| crystal | space group | case | method | density of states within about 0.2 eV of the Fermi energy [states/eV per atom] |
|---|---|---|---|---|
| PtAu₈ | I4/mmm, #139 | (001) face, 4.1 Å thick | r2SCAN | 0.314 |